Q: What does PET-OMAD-S (machine-learned potential) give for monoclinic ordered Ga₀.₇₅Al₀.₂₅Sb (Cm) (Cm chemical order, 46% hetero-pairs)?
A: The configurational energy relative to the ordered Cm structure containing 42% unlike pairs is 0.247 meV/atom.